Calculated properties

Compound  Symmetry  Theory  Result  lab value
antiperovskite Ca3PbO  Pm-3m, No. 221  r²SCAN  ρ 5.012 g/cm3; mean NN distance 2.624 Å; unit cell dimension a 4.846 Å; average nearest-neighbor distance at the 2-coordinate Ca site 2.423 Å  a = 4.847 Å (antiperovskite)
Cs2InBiCl6  P4/mmm, No. 123  GGA-PBEsol  ρ 3.938 g/cm3; mean NN distance 2.931 Å; unit cell dimension a 5.525 Å; lattice constant c 11.08 Å; average nearest-neighbor distance at the 6-coordinate In site 2.786 Å  -